Computed values

* O-deficient, Gd-doped monoclinic ZrO2 (P21/c), 6.25% of cation sites holding Gd and 1.56% of O sites empty for charge neutrality, εxx = εyy = -2% referred to the polar phase's (001) plane, this phase's own lowest-energy orientation, one SQS realization, Zr30Gd2O63: PBEsol (remark: not checked against measurements) εr^S (static, mean) 19.3, static permittivity normal to the film at fixed strain, with its long axis along the film's normal and its twofold axis in the film's plane 16.7, tr(ε∞)/3 5.24, smallest principal value of εr^S (static) 16.5, middle principal static relative permittivity at fixed strain 20.1, highest principal component of the static clamped-strain permittivity 21.4
* aluminum arsenide (AlAs), vacancy-H pair (V_As–H_i), charge -2, Cs symmetry, local vibrational mode: the 3rd highest of 4, a bend or wag of H across its bonds to Al and Al: r²SCAN (remark: less sure, as it changed much in a smaller cell) fractional contribution of the defect's hydrogen atom to the kinetic energy of the mode 0.69, mode kinetic energy fraction on Al at 1.62 Å from the defect's H 0.13, mode kinetic energy fraction on Al at 1.83 Å from the defect's H 0.04, mode KE fraction on one nearby Al 0.03, angle between ⟨100⟩ and the displacement of the defect H atom 23 deg
* OH-covered m-ZrO2(-111) with 4.5 nm⁻² bridge-bonded OH, etch step *Zr + *OH + HF(g) → *Zr-F + H2O(g) (HF turning OH into H2O), lateral cell area of 1.33 nm²: rev-vdW-DF2//r2SCAN+rVV10 (remark: not checked against measurements) adsorption energy of the unreacted molecule (negative = exothermic) -0.85 eV, overall reaction energy, separated reactants to separated products -0.51 eV, ΔE_rxn (separated reactants → adsorbed products, before desorption) -1.61 eV, energy to desorb the gaseous product 1.11 eV
* H-transfer step from adsorbed CH2CHCC to the Cu(111) surface, CH2CHCC* → CHCHCC* + H*: harmonic transition-state theory on RPBE//rev-vdW-DF2 log₁₀ of the forward rate constant kf (s⁻¹) at 200 °C -4.4, log₁₀ of the forward rate constant kf (s⁻¹) at 300 °C -1.6, log₁₀ of the forward rate constant kf (s⁻¹) at 400 °C 0.5, log10 of the reverse rate coefficient in s⁻¹ per surface site at 300 °C, for unit coverages of the reacting species 7.2
* the gas-phase dissociative ionization e⁻ + toluene → Ph + CH3⁺ + 2 e⁻: r2SCAN-D4//ωB97X-D3(BJ) thermodynamic threshold (T = 0 K) 14.17 eV
* Ca/F co-substituted anatase TiO2 with 1 Ca on the Ti sublattice and 2 F on the O sublattice per 16 f.u., most stable configuration found, cell and ions fully relaxed, P-4m2 symmetry, ideal anatase axes (a ≤ b), single-domain response at fixed strain, T = 0 K: r2SCAN+rVV10 with PBEsol's Born charges and ε∞ (remark: this method missed its lab check) dielectric constant along b between fields of ±1 MV/cm 48.1, induced dipole moment per unit volume along b in a 1 MV/cm field 4.17 μC cm⁻², energy storage density at 1 MV/cm along b 2.09 J/cm³
* ZnF2 (110) surface, ligand transfer F* + SiCl2(CH3)2 → Cl* + SiFCl(CH3)2, which hands Cl to a top Zn atom (originally bonded to 5 F), lateral cell area of 1.65 nm²: transition-state theory on rev-vdW-DF2//r2SCAN+rVV10 (remark: r2SCAN+rVV10 missed its lab check on barriers) log10(rate/s⁻¹) per free site, from the gas at 1 Torr and 150 °C 0.5, log10(rate/s⁻¹) per free site, from the gas at 1 Torr and 250 °C 0.4, log10(rate/s⁻¹) per free site, from the gas at 1 Torr and 350 °C 0.4, log10 of the rate coefficient in s⁻¹ for crossing the activation barrier from the adsorbed state, 150 °C 2.3, log10 of the rate coefficient in s⁻¹ for crossing the activation barrier from the adsorbed state, 250 °C 4.2, log10 of the rate coefficient in s⁻¹ for crossing the activation barrier from the adsorbed state, 350 °C 5.4
* amorphous In-Ga-Zn oxide (In:Ga:Zn = 1:3:2), H atom (neighbours Zn at 1.80 Å (which has 3 O); nearest O at 2.08 and 2.75 Å) with the most spin in its sphere at an O vacancy holding two H (charge +1; as two H on metals; the missing O was bonded to 1 In, 1 Ga and 2 Zn; nearest metals Ga at 1.7 Å, Zn at 1.9 Å, Zn at 2.3 Å, In at 2.8 Å and Zn at 3.5 Å): LAK on r2SCAN geometries (remark: a learned potential made the glass; this form is never the stable one in HSE06) A_iso(¹H) 1085 MHz, smallest-magnitude principal value of the ¹H hyperfine tensor 1080 MHz, intermediate-magnitude principal value of the ¹H hyperfine tensor 1086 MHz, ¹H hyperfine interaction along the principal axis of strongest coupling 1090 MHz